Simulation summary

Formula; Symmetry; Theory; Formation energy per atom [eV atom⁻¹]; experiment
geikielite (MgTiO₃); R-3, #148; r2SCAN; -3.2; formation enthalpy = -1572.6 kJ/mol (298.15 K, solution calorimetry)
CsScMo₂O₈; P-3m1, #164; PBE; -2.5; -